compound & space group & theory & result \\
\hline
WPt3Zn2 & P4/mmm & HSEsol & cell volume per atom 14.2 Å^3/atom \\
CaMgBiH & P4/nmm & HSE06 & wavenumber of the lowest-lying optical phonon at the Brillouin zone centre (negative if imaginary) 66.74 cm^-1 \\